Simulation summary

According to r2SCAN meta-GGA, AlTaO4 (space group Cmmm) (remark: without LO-TO splitting) has a highest zone-center phonon frequency of 860 cm⁻¹.

According to DD-r2SCANH with spin-orbit coupling, GaSiP (space group Imm2, No. 44) has a computed band gap of 1.7 eV.

As measured, Na2TiO3 (phase not stated) has a formation enthalpy of -1591.2 kJ/mol (298 K). At the r2SCAN meta-GGA level, Na2TiO3 (space group R-3) shows a formation energy of -2.6 eV per atom.

According to HSE06 hybrid DFT, Mg2ZnBN3 (space group P63/mmc) has a computed band gap of 2.2 eV.

At the r2SCAN+rVV10 level, KScTe2 (space group P3m1, No. 156) shows a static dielectric constant of 12.

As measured, InS (Pnnm) has a density of 5.18 g/cm³. According to r2SCAN+rVV10, orthorhombic indium(II) sulfide has a density of 5.15 g/cm³, an energy above competing phases of -35 meV/atom and a cohesive energy of 3.57 eV/atom.

At the r2SCAN+rVV10 level, Tl2MnReCl6 (space group I4/m, No. 87) shows a formation energy of -1.0 eV per atom.

According to r2SCAN+rVV10, rubidium indium molybdate (RbInMo2O8) (space group P-3, No. 147) has a computed least direct gap of 4.52 eV.